Simulation summary

a-InGaZnO (In:Ga:Zn = 2:1:3), O atom (bonded to 1 Ga and 3 Zn; 3.02 Å from the defect) at interstitial H (charge +1; as a hydroxyl; nearest metals Zn at 2.6 Å, Ga at 2.8 Å, In at 2.8 Å, In at 2.8 Å and Ga at 2.9 Å) by HSE06 on r2SCAN geometries (remark: such values missed their lab check; a learned potential made the glass; includes a lasting rearrangement of the glass) -> nuclear quadrupole coupling constant C_Q of ¹⁷O -1.90 MHz
a-InGaO (In:Ga = 1:5), O atom (bonded to 3 Ga; 2.49 Å from the defect) at interstitial H (charge -1; as a hydroxyl; nearest metals Ga at 2.3 Å, Ga at 2.6 Å, In at 2.7 Å, Ga at 2.8 Å and Ga at 3.1 Å) by r²SCAN (remark: such values missed their lab check; a learned potential made the glass; metals trap two of the electrons, and in HSE06 such forms are almost never as stable as charge +1; the sign means little, as η is near 1) -> nuclear quadrupole coupling constant C_Q of ¹⁷O 5.45 MHz, EFG tensor asymmetry 0.92
amorphous InGaZnO4 quenched at 3 K/ps, O atom (bonded to 2 In and 2 Ga; 3.01 Å from the defect) at interstitial H (charge -1; as a hydroxyl; nearest metals Ga at 2.4 Å, Zn at 2.4 Å, In at 2.5 Å, In at 2.8 Å and Ga at 3.3 Å) by HSE06 on r2SCAN geometries (remark: such values missed their lab check; a learned potential made the glass; it may ionize in a larger cell; metals trap two of the electrons, and in HSE06 such forms are almost never as stable as charge +1; includes a lasting rearrangement of the glass) -> nuclear quadrupole coupling constant C_Q of ¹⁷O 2.75 MHz
a-InZnO (In:Zn = 1:3), O atom (bonded to 2 In and 2 Zn; to 2 In and 1 Zn without the defect; 2.88 Å from the defect) at interstitial H (charge -1; as H on metal; nearest metals In at 1.8 Å, Zn at 2.5 Å, Zn at 2.6 Å, Zn at 2.7 Å and Zn at 3.2 Å) by HSE06 on r2SCAN geometries (remark: such values missed their lab check; a learned potential made the glass; usually not the lowest form at this charge; the sign means little, as η is near 1) -> nuclear quadrupole coupling constant C_Q of ¹⁷O -1.94 MHz
am-Ga2O3, O atom (bonded to 3 Ga; 2.92 Å from the defect) at an O vacancy with one H 2.9 Å away (charge -1; as H on metal; the missing O was bonded to 3 Ga; the metals nearest to the vacant site are Ga at 1.3 Å, Ga at 1.6 Å, Ga at 2.6 Å, Ga at 3.5 Å and Ga at 3.5 Å) by HSE06 on r2SCAN geometries (remark: such values missed their lab check; a learned potential made the glass; metals trap two of the electrons) -> nuclear quadrupole coupling constant C_Q of ¹⁷O 6.69 MHz
amorphous In-Ga-Zn oxide (In:Ga:Zn = 1:2:1), O atom (bonded to 1 In, 2 Ga and 1 Zn; 4.00 Å from the defect) at interstitial H (charge -1; as a hydroxyl; nearest metals Zn at 2.3 Å, Ga at 2.6 Å, In at 2.7 Å, In at 2.7 Å and In at 2.8 Å) by HSE06 on r2SCAN geometries (remark: such values missed their lab check; a learned potential made the glass; metals trap two of the electrons, and in HSE06 such forms are almost never as stable as charge +1; includes a lasting rearrangement of the glass) -> nuclear quadrupole coupling constant C_Q of ¹⁷O -2.74 MHz
a-GaZnO (Ga:Zn = 1:5), O atom (neighbours Ga at 1.84 Å (which has 4 O), Zn at 1.90 Å (4 O), Zn at 1.96 Å (4 O); 3.99 Å from the defect) at an O vacancy holding two H (charge 0; as two H on metals; the missing O was bonded to 4 Zn; nearest metals Zn at 1.6 Å, Zn at 2.1 Å, Zn at 2.1 Å, Zn at 2.7 Å and Zn at 3.5 Å) by HSE06 on r2SCAN geometries (remark: such values missed their lab check; a learned potential made the glass; includes a lasting rearrangement of the glass) -> nuclear quadrupole coupling constant C_Q of ¹⁷O 4.50 MHz, EFG tensor asymmetry 0.51
a-InZnO (In:Zn = 1:5), O atom (bonded to 1 In and 2 Zn; to 1 In and 3 Zn without the defect; 1.50 Å from the defect) at an O vacancy holding two H (charge +2; as one H on metal and a hydroxyl; the missing O was bonded to 4 Zn; nearest metals Zn at 1.7 Å, Zn at 2.0 Å, Zn at 2.2 Å, Zn at 2.6 Å and In at 3.1 Å) by HSE06 on r2SCAN geometries (remark: such values missed their lab check; a learned potential made the glass; includes a lasting rearrangement of the glass) -> nuclear quadrupole coupling constant C_Q of ¹⁷O 2.37 MHz
a-InZnO (In:Zn = 2:1), O atom (bonded to 4 In; 3.58 Å from the defect) at an O vacancy with one H 2.5 Å away (charge -1; as H on metal; the missing O was bonded to 4 In; the metals nearest to the vacant site are In at 1.6 Å, In at 1.9 Å, In at 2.4 Å, In at 2.6 Å and Zn at 3.6 Å) by LAK on r2SCAN geometries (remark: such values missed their lab check; a learned potential made the glass; it may ionize in a larger cell; metals trap two of the electrons, and in HSE06 such forms are almost never as stable as charge +1) -> nuclear quadrupole coupling constant C_Q of ¹⁷O -2.59 MHz
amorphous Ga-Zn oxide (Ga:Zn = 5:1), O atom (bonded to 3 Ga; 2.60 Å from the defect) at interstitial H (charge -1; as a hydroxyl; nearest metals Ga at 2.4 Å, Ga at 2.5 Å, Ga at 2.8 Å, Ga at 3.0 Å and Ga at 3.2 Å) by r²SCAN (remark: such values missed their lab check; a learned potential made the glass; metals trap two of the electrons; includes a lasting rearrangement of the glass) -> nuclear quadrupole coupling constant C_Q of ¹⁷O 4.76 MHz, EFG tensor asymmetry 0.24
a-InGaO (In:Ga = 1:2), O atom (bonded to 3 In; 2.79 Å from the defect) at interstitial H (charge +1; as a hydroxyl; nearest metals In at 2.5 Å, In at 2.5 Å, In at 2.7 Å, Ga at 2.7 Å and Ga at 2.7 Å) by HSE06 on r2SCAN geometries (remark: such values missed their lab check; a learned potential made the glass) -> nuclear quadrupole coupling constant C_Q of ¹⁷O 5.52 MHz
a-InGaZnO (In:Ga:Zn = 3:2:1), O atom (bonded to 3 In at 2.01 to 2.11 Å), undefected host, quenched structure no. 4 by LAK on r2SCAN geometries (remark: such values missed their lab check; a learned potential made the glass) -> nuclear quadrupole coupling constant C_Q of ¹⁷O 4.09 MHz